DFT results

* Hf0.5Zr0.5O2 in the tetragonal P42/nmc structure with Sr replacing 6.25% of the cations, charge-balanced by vacancies on 3.12% of the O sites, coherent with the (111) plane of the polar phase at +2% biaxial strain, in its own most stable orientation, one SQS supercell (Hf15Zr15Sr2O62): GGA-PBEsol (remark: not checked against measurements; the tetragonal cell is distorted, and is tetragonal only on average) orientationally averaged ε∞ 5.21